Crystal	Symmetry	System	Theory	Remark	Result
RbPrTe2	R-3m	-	mBEEF	-	electronic density of states near the Fermi level (within about 0.2 eV) 0.931 states/eV per atom; average Fermi velocity 1.130 10⁵ m/s; degree of spin polarisation around EF 99.80 %; largest atomic spin magnetic moment 2.078 μB
silver	Im-3m	uniaxial strain ε = +2.4% along [001]	OFR2	-	electronic density of states near the Fermi level (within about 0.2 eV) 0.276 states/eV per atom; average Fermi velocity 13.88 10⁵ m/s; longitudinal stress in uniaxial tension (+) or compression (−) -1.502 GPa
CePtSi	P63/mmc	lattice fixed to that of CeNiSi	LDA	-	electronic density of states near the Fermi level (within about 0.2 eV) 1.468 states/eV per atom
TaSn2S2Se4	C2/m	shear strain of +0.75% between the [010] and [100] directions	TASK	-	electronic density of states near the Fermi level (within about 0.2 eV) 0.161 states/eV per atom
MnFeCoPd	I-4m2	-	PBEsol	not the ground state	electronic density of states near the Fermi level (within about 0.2 eV) 1.410 states/eV per atom; average Fermi velocity 2.425 10⁵ m/s; degree of spin polarisation around EF 35.62 %; Voigt–Reuss–Hill shear modulus 95.06 GPa; modulus of elasticity (Hill average) 243.1 GPa; elastic constant C11 225.3 GPa
Au2AgSn4	R-3m	-	MS-PBEl	-	electronic density of states near the Fermi level (within about 0.2 eV) 0.393 states/eV per atom
Pt5Al	P4/mmm	-	HISS	-	electronic density of states near the Fermi level (within about 0.2 eV) 0.728 states/eV per atom
Ag7Cu3	C2/m	-	HSE06	-	electronic density of states near the Fermi level (within about 0.2 eV) 0.233 states/eV per atom
Ti2AlC MAX phase	P63/mmc	uniaxial strain ε = +1% along [0001]	PBEsol	-	electronic density of states near the Fermi level (within about 0.2 eV) 0.341 states/eV per atom; strain energy 1.136 meV per atom; longitudinal stress in uniaxial tension (+) or compression (−) 2.601 GPa
Sn5SiC4	Cm	4 GPa	LDA	-	electronic density of states near the Fermi level (within about 0.2 eV) 0.321 states/eV per atom
RbBiH6	Pmmm	at 2.5 GPa	optB88-vdW	-	electronic density of states near the Fermi level (within about 0.2 eV) 0.202 states/eV per atom
Pt3GeS4	Pmm2	lattice fixed to that of Ni3GeS4	r2SCAN+rVV10	-	electronic density of states near the Fermi level (within about 0.2 eV) 0.417 states/eV per atom